DFT results

tin niobate (C2/c) (ε = -3.6% along [100], all other strain components zero) was studied in PBEsol, where its lowest optical-branch frequency at the BZ center (negative for an imaginary mode) equals 70.56 cm-1, its relative permittivity ε_r (electronic contribution, averaged over directions) equals 7.178 and its zero-frequency electronic refractive index (directional average) equals 2.679.
Zr2Ti3VO2 (Imm2) (-2.4% strain applied along the [010] axis) was studied in r2SCAN, where its lowest optical-branch frequency at the BZ center (negative for an imaginary mode) equals 148.0 cm-1.